First-principles data

compound, symmetry, case, method, remark, result
"aqueous GeH2(SiH3)-SiH3 + OH⁻ reaction (Ge–Si cleavage, SiGe cluster model)", -, "2 additional explicit water molecules, 1 M etchant, direct pathway without adduct formation", ωB97M-V/SMD//B3LYP-D4, this method missed its lab check; the change with temperature is unreliable; ωB97M-V's barriers for Ge and SiGe are far above those from measured etch rates, "overall free-energy barrier ΔG‡ (80 °C, largest climb from the reactants or any earlier minimum) 111.9 kJ mol⁻¹; base-10 logarithm of the per-bond Eyring rate in s⁻¹ at 80 °C and an etchant concentration of 1 mol L⁻¹ -3.7"
BaTiO3–BaSnO3 perovskite superlattice with (001) orientation, -, "1 and 1 cation planes in turn, stress-free, space group Amm2, pseudocubic axes a ≤ b", DFT (PBEsol), the same calculation in PBEsol on the r2SCAN+rVV10 structure missed its lab check, high-frequency dielectric constant along a 5.07; ε^∞_bb 5.07; ε^∞_cc 5.23
(101) surface of α-cristobalite SiO2 with a single-silanol density of 4.9 nm⁻², -, "etch step (*O)SiCl3 + HCl(g) → *OH + SiCl4(g) (HCl breaking the last Si-O back bond; once the site has reacted with 2 HCl), cell area 1.63 nm²", transition-state theory on HSE06-D3(BJ)//r2SCAN+rVV10 with a ωB97M-V cluster correction, r2SCAN+rVV10 missed its lab check on barriers, log base 10 of the number of barrier crossings per second per open site from the gas at 25 °C and 1 Torr -24.0; log base 10 of the number of barrier crossings per second per open site from the gas at 250 °C and 1 Torr -12.8; log base 10 of the number of barrier crossings per second per open site from the gas at 600 °C and 1 Torr -6.8; log10 of the rate constant in s⁻¹ for reaction from the adsorbed state at 25 °C -21.9; log10 of the rate constant in s⁻¹ for reaction from the adsorbed state at 250 °C -7.5; log10 of the rate constant in s⁻¹ for reaction from the adsorbed state at 600 °C 0.2
nickel monoaluminide, Pm-3m, "Ar randomly substituted for Al, 6.1 defects per 100 lattice sites, i.e. 12% of the Al sublattice", DFT (PBEsol), "the lattice partly rebuilt itself on relaxing; a cell changed shape, which a film might not allow", Fermi-level DOS per atom 0.45 states/(eV atom)
the reaction MoO2I2* → MoOI2* + O* on Mo(321) precovered with 16.2 B per nm², -, 1.11 nm² cell, r2SCAN+rVV10//rev-vdW-DF2, the same calculation in rev-vdW-DF2 missed its lab check on clean surfaces' barriers; the saddle has no imaginary mode on a rigid slab; the surface itself rearranges; the search may have missed a lower arrangement of the layer, "Ea,app (from the gas-phase reactant) -2.85 eV; TS energy shift, covered minus clean surface, gas-referenced 4.78 eV"
hafnium zirconate, Pc, "S_O, on the O sublattice with 2 Hf and 2 Zr neighbours, average bond length 2.19 Å, total magnetization 1 μB for q = +5 and 0 μB for q = +4, in a metastable structure at q = +4", HISS, it has rearranged away from the named sites; one charge is never the lowest (negative U); an unsure charge correction; a lower structure may be missing; this method missed its lab check, charge-state transition level (+5/+4) referenced to the VBM 1.48 eV; charge-state transition level (+5/+4) under the CBM 5.01 eV
near-interfacial In DB backed by one O and two As in the HfO2/InAs(001) heterostructure (In-terminated substrate), -, "0.3 Å into the InAs from interface 1, the upper cation-terminated (001) face of InAs against HfO2, total charge 0, reaction: In• + NH3 → In-NH2 + H", r2SCAN meta-GGA, "one path at one site in one model; the released atom ends up bonded, not free; the reactants have a lower arrangement; only H's modes are counted, with one too many at the saddle; not checked against measurements", "zero-point energy correction to the forward activation energy, with hydrogen -0.211 eV; ZPE correction to the forward barrier (D) -0.149 eV; ZPVE correction to the reverse reaction barrier with H -0.038 eV; zero-point correction to the reverse barrier with deuterium -0.027 eV; zero-point energy correction to the reaction energy, with hydrogen -0.173 eV; ZPE correction to the reaction energy (D) -0.122 eV"
amorphous 3:2:1 indium-gallium-zinc oxide, -, "In atom (neighbours O at 2.11, 2.16, 2.17, 2.23, 2.39 and 2.41 Å; nearest metal Ga at 3.06 Å; 3.08 Å from the defect) at interstitial H (charge +1; as a hydroxyl; nearest metals Ga at 2.5 Å, In at 2.6 Å, In at 2.8 Å, In at 3.1 Å and In at 3.3 Å)", r2SCAN meta-GGA, "not checked against measurements; a learned potential made the glass; without the cell's charged background, about 0.2 eV higher per unit of positive charge; with the core hole its sign may differ", "initial-state chemical shift of the In 1s binding energy from its mean in the defect-free film 0.70 eV; initial-state contribution to the In 1s binding energy shift, referenced to the same atom with no defect present 0.38 eV"
gas-phase abstraction Sc(Me-amd)3 + CH3 → Sc(CH3NC(CH2)NCH3)(Me-amd)2 + CH4, -, "Me-amd: N,N'-dimethylacetamidinate", r2SCAN-D4//ωB97X-D3(BJ), the same calculation in ωB97M-V missed its lab check on transition metals' reaction enthalpies, enthalpy change of the reaction at 298 K -37.4 kJ mol⁻¹
fluorinated w-ZnO(10-10) (11.9 F/nm²), -, "ligand transfer F* + Zn(acac)2 → acac* + ZnF(acac), which hands acac to a top Zn atom (originally bonded to 4 F and 1 O), 1.34 nm² supercell", rev-vdW-DF2//r2SCAN+rVV10, "r2SCAN+rVV10 missed its lab check on barriers; a higher saddle may lie on the way; a lower path may exist; crowded by its periodic images; the saddle may be that of another motion; the surface is metastable, as it has a lower form", "activation energy from the adsorbed state 0.78 eV; transition-state energy relative to the separated reactants -0.42 eV; Ea,rev (from the adsorbed products) 0.85 eV"
baddeleyite-type hafnium dioxide, -, "Ba_Hf–W_Hf pair, charge -1, spin 1/2, about C1 symmetry, nucleus: Hf with 7 O at 2.06 to 2.23 Å, 3.85 Å from the atom with the most spin", r2SCAN on HSE06 geometries, -, spin-up minus spin-down electron count in the atom's Voronoi cell 0.010 electrons
"the aqueous cleavage of the Si-Si bond of Si(OH)2-Si on an edge of a ten-atom cage cut from silicon and capped with H, as on a (100) face (a cluster model of silicon) by HF with H3O⁺", -, "3 further explicit waters, etchant at 1 mol/L, its parts already together, associative path", PBE0-D3(BJ)/SMD//B3LYP-D4, this method missed its lab check; the change with temperature is unreliable; a lower path may exist, "log10 k (Eyring, per bond, k in s⁻¹, 80 °C, 1 M preassociated etchant) -1.7"
"clean GaN(10-10), strained by −1.5% in its plane", -, "reaction Ga(CH3)3(g) → Ga(CH3)2* + CH3* (dissociative adsorption; Ga(CH3)2 goes to the N atom and CH3 to the Ga atom) at two bonded surface atoms (bare Ga and bare N), 1.28 nm² cell", HSE06-D3(BJ)//r2SCAN+rVV10, not checked against measurements, adsorption energy before reaction (negative if bound) -1.88 eV; reaction energy from separated reactants to product -2.77 eV
O vacancy with 2 N in place of 2 O beside it near the interface of amorphous HfO2 on amorphous SiO2, -, "in the amorphous HfO2, 0.3 Å away from interface 1", HSE06 hybrid DFT, one site in one model; involves a charge at which two N have bonded as N2 or its anion; its depth differs with its charge, net spin magnetic moment in charge state +2 0.00 μB
AlTi2C, P63/mmc, "F_i, p(F2) = 1 bar, compound formation neglected", r2SCAN+rVV10 on rescaled r2SCAN geometries, "not checked against measurements; beyond the dilute limit, so only a formal value", log₁₀ solubility of F (F/host atomic ratio) at 100 °C 40.2; log₁₀ solubility of F (F/host atomic ratio) at 400 °C 20.4; log₁₀ solubility of F (F/host atomic ratio) at 800 °C 11.3
polar orthorhombic (Pca21) HfO2 with Ca on 6.25% of the cation sites and compensating vacancies on 3.12% of the O sites, -, "(111) epitaxial film, biaxial strain of 0%, alloy modelled by one Hf30Ca2O62 SQS, spatially uniform switching where the spacer layers turn polar and the polar layers turn into spacers", r2SCAN+rVV10, not checked against measurements, "barrier height for polarization switching 68.8 meV per formula unit; relative energy of the reversed state (initial state = 0, dopants not redistributed) 44.3 meV per formula unit; ferroelectric polarization Ps along c, half of the total reversal 2P_s 46.9 μC/cm²; out-of-plane spontaneous polarisation 27.2 μC/cm²"